InAlNSb (P3m1) by PBE => V/N 22.2 Å3/atom
Zn5S3Se2 (R3m), +1.5% shear strain between [0001] and [1-100] by Stillinger-Weber (force field) => elastic strain energy 0.474 meV atom⁻¹, shear stress 0.471 GPa
Sr2HfSnO6 (C2/m), under biaxial strain of +2% in the (001) plane by AM05 => V/N 13.8 Å3/atom
orthorhombic silicon disulfide by r2SCAN => calculated lowest direct band-gap energy E_dir 3.388 eV
PTaO4 (Cmmm) by PBEsol => G_Hill 155.8 GPa, isotropic Young's modulus in the Voigt–Reuss–Hill (VRH) scheme 394.5 GPa
Al4P3As (I-42m), -1% biaxial strain in the (001) plane by LDA => effective mass of electrons 0.31 m_e
Cd2HgS3 (Imm2), under biaxial strain of -2.25% in the (001) plane, other dimensions fixed by PBE+rVV10L => calculated band gap 0.57 eV
PbCu2O3 (Cmmm) by LDA+U => N(E) within ~0.2 eV of EF 0.322 states/eV per atom